First-principles data

FeS6F2 (space group P-1), spins ferromagnetic | r²SCAN0 | largest spin moment on one atom 3.707 μB
RuNb$_2$Cr$_2$N$_5$ (space group Imm2) | HSE12 | largest spin moment on one atom 2.464 μB
CrPt$_3$Te$_8$ (space group C2/m) | HSE06 | largest spin moment on one atom 3.228 μB
Cs$_2$BaIrO$_4$ (space group I$\bar{4}$m2) | vdW-DF-C09 (remark: not the ground state) | largest spin moment on one atom 1.515 μB
Rh2O3(II)-type Fe$_2$O$_3$ (space group Pbcn), -1.5% biaxial strain in the (100) plane | HSE06 | largest spin moment on one atom 4.258 μB [measured: unstrained Fe2O3 (α, corundum, R-3c): ordered moment = 5 μB (for Fe, approximate, neutron diffraction)]
TiMnCrO6 (space group P312), +3.6% shear strain between [0001] and [1-100] | r2SCAN (remark: not the ground state) | largest spin moment on one atom 2.784 μB
BaCaRuGaO$_6$ (space group F$\bar{4}$3m) | r2SCAN (remark: not the ground state) | largest spin moment on one atom 1.720 μB
Cs$_2$MoOBr$_5$ (space group I4mm) | HSE06 | largest spin moment on one atom 0.912 μB
Ca$_2$MnS$_3$ (space group P$\bar{3}$m1), on the lattice of Ca2MgS3 | r²SCAN+SOC | largest spin moment on one atom 4.456 μB | largest orbital moment on one atom, in size 0.001 μB
Pu2O2Te (space group P-3m1) | HSE12s | largest spin moment on one atom 4.346 μB
BaVI$_4$ (space group P2/m), spins up-up-down | LDA | largest spin moment on one atom 2.738 μB | energy relative to the parallel start -2.303 meV per V atom
HoSCl (space group Pmmn) | EV93 | largest spin moment on one atom 3.807 μB
defect chalcopyrite CoGa$_2$S$_4$, spins up-up-down | LDA+U | largest spin moment on one atom 2.376 μB | energy relative to the parallel start -3.132 meV per Co atom
CrSn2O6 (space group P42/mnm) | LAK | largest spin moment on one atom 2.152 μB | median energy of the optical transitions 4.980 eV
VS$_3$ (space group P$\bar{1}$) | HSE06+D3(BJ) | largest spin moment on one atom 1.243 μB
KGeVCl$_6$ (space group C2), spins up-down-up-down | LDA+U | largest spin moment on one atom 1.994 μB